Calculated properties

| Formula | Case | Functional | Remark | Co-adsorption energy of both molecules before reaction (negative if bound) [eV] | Reaction energy (from the separated reactants to the separated products) [eV] | Reaction energy (from the separated reactants to the adsorbed products, before desorption) [eV] | Desorption energy of the gaseous product [eV] |
|---|---|---|---|---|---|---|---|
| OH-terminated amorphous SiO2 (4.1 OH nm⁻²) | etch step (*O)2SiCl2 + HCl(g) + H2O(g) → (*O)SiCl3 + *OH + H2O(g) (HCl breaking the Si-O back bond, with H2O as the proton's relay; once the site has reacted with 1 HCl), 1.45 nm² slab cell, reaction at the Si with starting bonds of 1.60 and 1.61 Å to O and 2.02 and 2.04 Å to Cl, of which the 1.61 Å one is cleaved | HSE06-D3(BJ)//r2SCAN+rVV10 with a ωB97M-V cluster correction | not checked against measurements; one patch of a glass that a learned potential made; one site of one small amorphous model; the surface is metastable, as it has a lower form | -1.08 | -0.07 | -0.58 | 0.51 |